When Zr5AlSi2N (Cmcm) is calculated with r2SCAN, the E_f is -1.04 eV atom⁻¹.